Computed values

* Ca2Pb4TeSe3S2 (space group Pmm2): N12-SX (remark: doubtful: it includes the strain energy of another functional's geometry) E_mix (ref. Ca2Pb4Te3Se3 and Ca2Pb4Se3S3, both Pmmm) -1.489 meV per atom
* Ca2Pb4Te2Se3S (space group Pmmm): r2SCAN-L (remark: doubtful: it includes the strain energy of another functional's geometry) E_mix (ref. Ca2Pb4Te3Se3 and Ca2Pb4Se3S3, both Pmmm) 4.709 meV per atom